1. gaseous Ru(C2H5)Cl3: PBE0-D3(BJ)//ωB97X-D3(BJ) (remark: a ground state's spin is unsure) energy of the triplet relative to the singlet -4.0 kJ/mol